Calculated properties

With PET-OMat-S (machine-learned potential), we obtain for Ti2Ta2Zn [Fmmm] a volume per atom of 17.2 A^3/atom.
Calculations on Na2MnSnBr6 [R3] with rVV10 yield a calculated largest gap near EF of 1.463 eV and a calculated gap between the highest occupied and lowest unoccupied levels of 1.463 eV.
Calculations on Mn₄GeS₈ (001) [F4̄3m] (4.6 Å film) with DFT (PBEsol) yield a magnetic moment of 0.45 μB per atom.
Calculations on Au substituting for Rh (site 1 of 3) in Y2Rh4AlGe3 [P-4m2] (12.5% Au) with DFT (r2SCAN) yield a DOS near EF (about ±0.4 eV) of 0.558 states/eV per atom.